{"formula": "spinel Sc2ZnS4", "xc": "r²SCAN", "electron effective mass for density of states calculations [m0]": 0.31, "lightest principal electron mass [m0]": 0.33, "electron effective mass in the heaviest direction [m0]": 0.33, "vertical energy gap from the conduction band edge to the next band up [eV]": 0.93, "valence-band DOS effective mass [m0]": 1.84, "m_h* along the lightest direction [m0]": 0.79}
{"formula": "Ca2SrLi6O6", "sg": "R-3, No. 148", "xc": "r²SCAN", "electron effective mass for density of states calculations [m0]": 2.08, "lightest principal electron mass [m0]": 0.64, "electron effective mass in the heaviest direction [m0]": 2.07, "vertical energy gap from the conduction band edge to the next band up [eV]": 1.18, "valence-band DOS effective mass [m0]": 3.88, "m_h* along the lightest direction [m0]": 1.66}
{"formula": "Ga2PbBr8", "sg": "C2/m, No. 12", "xc": "r²SCAN", "electron effective mass for density of states calculations [m0]": 1.63, "lightest principal electron mass [m0]": 0.54, "electron effective mass in the heaviest direction [m0]": 3.00, "vertical energy gap from the conduction band edge to the next band up [eV]": 0.55, "valence-band DOS effective mass [m0]": 8.08, "m_h* along the lightest direction [m0]": 2.13}
{"formula": "magnesium indium sulfide", "sg": "P-3m1, No. 164", "xc": "r2SCAN+rVV10", "electron effective mass for density of states calculations [m0]": 0.21, "lightest principal electron mass [m0]": 0.20, "electron effective mass in the heaviest direction [m0]": 0.24, "vertical energy gap from the conduction band edge to the next band up [eV]": 0.97, "valence-band DOS effective mass [m0]": 8.64, "m_h* along the lightest direction [m0]": 2.13}
{"formula": "AlReSi", "sg": "Imm2, No. 44", "xc": "r2SCAN+rVV10", "electron effective mass for density of states calculations [m0]": 1.09, "lightest principal electron mass [m0]": 0.40, "electron effective mass in the heaviest direction [m0]": 0.75, "vertical energy gap from the conduction band edge to the next band up [eV]": 1.80, "valence-band DOS effective mass [m0]": 0.73, "m_h* along the lightest direction [m0]": 0.19}
{"formula": "wolframite-type magnesium tungstate", "sg": "P2/c, No. 13", "xc": "r²SCAN", "electron effective mass for density of states calculations [m0]": 2.77, "lightest principal electron mass [m0]": 1.93, "electron effective mass in the heaviest direction [m0]": 5.77, "vertical energy gap from the conduction band edge to the next band up [eV]": 0.57, "valence-band DOS effective mass [m0]": 7.27, "m_h* along the lightest direction [m0]": 2.26}
{"formula": "thorium nitride iodide", "sg": "P4/nmm, No. 129", "xc": "r2SCAN+rVV10", "electron effective mass for density of states calculations [m0]": 1.06, "lightest principal electron mass [m0]": 0.56, "electron effective mass in the heaviest direction [m0]": 6.13, "vertical energy gap from the conduction band edge to the next band up [eV]": 0.64, "valence-band DOS effective mass [m0]": 5.03, "m_h* along the lightest direction [m0]": 0.89}
{"formula": "CsRbPb2Br6", "sg": "Pm", "xc": "r2SCAN+rVV10", "electron effective mass for density of states calculations [m0]": 0.51, "lightest principal electron mass [m0]": 0.10, "electron effective mass in the heaviest direction [m0]": 1.28, "vertical energy gap from the conduction band edge to the next band up [eV]": 0.29, "valence-band DOS effective mass [m0]": 0.31, "m_h* along the lightest direction [m0]": 0.23}